First-principles data

Compound, Method, Remark, Result
Ca grain-boundary diffusion in fcc Rh along the Σ5 (210)[001] symmetric tilt boundary, RPBE, the same calculation in r2SCAN missed its lab check, Q = E_f + Em along [001] (E_f = 0 if no defect must form) 2.64 eV; Q = E_f + Em along [1-20] (E_f = 0 if no defect must form) 3.01 eV
lattice diffusion of P in fcc Ir, DFT (r2SCAN), this method missed its lab check, "Qd, including any defect formation 2.13 eV"
Ag diffusion in bulk Cu, rev-vdW-DF2, the same calculation in r2SCAN missed its lab check, "Qd, including any defect formation 1.71 eV"
O migration along the hcp Ru (11-23)[1-100] symmetric tilt GB, DFT (r2SCAN), this method missed its lab check, Q = E_f + Em along [1-100] (E_f = 0 if no defect must form) 0.68 eV; Q = E_f + Em along [11-2-2] (E_f = 0 if no defect must form) 0.93 eV; change in diffusion activation energy from bulk to boundary (direction of lowest activation energy) -0.45 eV; activation energy of the triple product sδD_gb minus that of bulk diffusion (easiest direction) -2.17 eV